Calculated properties

IrNiSn4 in P4/mmm, (101)-oriented surface, thickness t = 3.6 Å
functional: BEEF-vdW
remark: doubtful: it includes the strain energy of another functional's geometry
surface energy: 0.69 J/m2

BiPSc2 in P6_3/mmc, tin substitutional on bismuth (Sn_Bi), 1 out of 8
functional: DFT (PBEsol)
density of states within about 0.4 eV of the Fermi level: 0.607 states/eV per atom

Ti3Ta2C4 in C2/m, (001) surface, 13.0 Å film
functional: vdW-DF-C09
work function: 3.40 eV

InVO4 in Cmcm, Pd substituting for V, 1 in 6
functional: r2SCAN+D3(BJ)-ATM
remark: doubtful: it includes the strain energy of another functional's geometry
substitution energy: 11.45 eV